Calculated properties

Ge3SiC4 [Cm], Sn substituting for C (site 3 of 3), 1 in 16 / r2SCAN / substitutional energy: 2.74 eV
trigonal Hf₂SnS₅Se [P3m1], substitutional tellurium impurity at the selenium site (TeSe), 1 in 4 / rev-vdW-DF2 / substitutional energy: 0.91 eV
hexagonal Ta₅CN₄ [P6̄m2], substitutional phosphorus impurity at the nitrogen site (PN) (site 2 of 2), 1 in 16 / r²SCAN+SOC / substitutional energy: 3.03 eV
monoclinic In₂Al₅As₆Sb [Cm], substitutional zinc impurity at the aluminum site (ZnAl) (site 1 of 5), 1 in 10 / PBEsol / substitutional energy: 0.99 eV
rhombohedral zirconium titanium vanadium nitride ZrTi₂VN₄ [R3̄m], substitutional sulfur impurity at the nitrogen site (S(N)) (next to 3 Ti and 3 Zr), 1 in 16 / HSE06 / substitutional energy: 0.13 eV
monoclinic ZrO₂, substitutional bismuth impurity at the zirconium site (BiZr), 1 in 16 / r2SCAN / substitutional energy: 8.88 eV
rhombohedral Ti₄CrCN₄ [R3m], substitutional lead impurity at the titanium site (PbTi) (site 2 of 4), 1 in 16 / MS0 (remark: doubtful: it includes the strain energy of another functional's geometry) / substitutional energy: 9.58 eV
orthorhombic GaAl₅As₃Sb₃ [Pmm2], substitutional selenium impurity at the antimony site (SeSb) (site 1 of 3), 1 in 6 / LDA (remark: doubtful: it includes the strain energy of another functional's geometry) / substitutional energy: -0.24 eV
orthorhombic scandium telluride Sc₃Te₄ [Cmmm], substitutional vanadium impurity at the scandium site (site 1 of 2), 1 in 12 / HSE06 / substitutional energy: 1.11 eV
tetragonal titanium tungsten nitride TiWN [I4₁md], substitutional phosphorus impurity at the nitrogen site (PN), 1 in 10 / OFR2 (remark: doubtful: it includes the strain energy of another functional's geometry) / substitutional energy: 3.73 eV
triclinic La₆Sn₂Te₃S [P1̄], substitutional hafnium impurity at the lanthanum site (HfLa) (next to 2 S, 1 Sn and 3 Te), 1 in 18 / PBEsol / substitutional energy: 2.76 eV
Co8Ge5Si3 [R3], Zn substituting for Co (site 4 of 4), 1 in 16 / PBEsol / substitutional energy: 1.90 eV
cubic nickel gold carbide Ni₃AuC [Pm3̄m], substitutional copper impurity at the gold site (CuAu), 1 in 8 / HSE06 (remark: doubtful: the cell isn't fully relaxed) / substitutional energy: -2.97 eV
orthorhombic La₂CuGa₄Al₃ intermetallic [C222], substitutional iron impurity at the aluminum site (FeAl) (5-fold site), 1 in 9 / HSE06 / substitutional energy: 0.47 eV
Be2Zn5S4Se3 [R3m], Bi substituting for Se (site 1 of 3), 1 in 9 / PBEsol / substitutional energy: 3.35 eV
cubic calcium titanium fluoride CaTiF₆ [Fm3̄m], substitutional chlorine impurity at the fluorine site (ClF), 1 in 24 / r2SCAN / substitutional energy: 2.64 eV
Ca4AsBiO [I4mm], N substituting for O, 1 in 5 / WC (remark: doubtful: it includes the strain energy of another functional's geometry) / substitutional energy: 4.16 eV
trigonal magnesium niobium oxide Mg₃Nb₆O₁₁ [P3̄m1], substitutional arsenic impurity at the magnesium site (AsMg) (4-fold site), 1 in 6 / r2SCAN / substitutional energy: 6.73 eV
orthorhombic calcium lanthanum silver silicide CaLaAgSi₃ [Fmmm], substitutional germanium impurity at the silicon site (GeSi) (site 1 of 2), 1 in 12 / PET-OMat-S (machine-learned potential) / substitutional energy: -0.01 eV
orthorhombic strontium calcium palladium antimonide Sr₂CaPd₃Sb₄ [C222], substitutional indium impurity at the palladium site (InPd) (8-fold site), 1 in 9 / rev-vdW-DF2 (remark: doubtful: it includes the strain energy of another functional's geometry) / substitutional energy: 0.31 eV
monoclinic HgZn₆S₅Se₂ [Cm], substitutional nitrogen impurity at the sulfur site (NS) (site 1 of 5), 1 in 15 / r2SCAN / substitutional energy: 3.28 eV
monoclinic Sn₂Ge₂Si₃ [Cm], substitutional gallium impurity at the silicon site (GaSi) (site 4 of 6), 1 in 18 / HSE06 (remark: doubtful: it includes the strain energy of another functional's geometry) / substitutional energy: 0.06 eV
Hf2Zr2N3 [Cm], C substituting for N (site 3 of 6), 1 in 18 / r2SCAN / substitutional energy: 1.67 eV
triclinic CdSnPAs [P1], substitutional bismuth impurity at the phosphorus site (BiP), 1 in 10 / MS1 (remark: doubtful: it includes the strain energy of another functional's geometry) / substitutional energy: 0.63 eV
face-centered cubic Au, substitutional hafnium atom (HfAu), 1 in 27 / r2SCAN (remark: doubtful) / substitutional energy: -1.48 eV
trigonal Mg₃Pb₃P₂TeO₁₄ [P321], substitutional nitrogen impurity at the oxygen site (NO) (site 3 of 3), 1 in 28 / r2SCAN / substitutional energy: 5.05 eV
YAu2Al4Si [P4/nmm], Cu substituting for Au (5-fold site), 1 in 8 / r2SCAN / substitutional energy: 0.81 eV
hexagonal SrAg₂Al₃ intermetallic [P6/mmm], substitutional zinc impurity at the silver site (ZnAg), 1 in 12 / HSE06 / substitutional energy: 0.13 eV
tetragonal strontium zinc silicide SrZn₄Si₃ [P4/mmm], substitutional barium impurity at the strontium site (BaSr), 1 in 4 / HSE06 (remark: doubtful: it includes the strain energy of another functional's geometry) / substitutional energy: -0.07 eV
Ti6Pb2O [P-3m1], Sn substituting for Pb, 1 in 6 / rMS-RPBEl (remark: doubtful: it includes the strain energy of another functional's geometry) / substitutional energy: -0.88 eV
monoclinic Bi₂Sb₂SeTe₅ [C2/m], substitutional tin impurity at the bismuth site (SnBi), 1 in 6 / r²SCAN+D3(BJ) / substitutional energy: 0.35 eV
NiAs-type AlAs [P63/mmc], Ge substituting for Al, 1 in 24 / r²SCAN+rVV10 / substitutional energy: 1.33 eV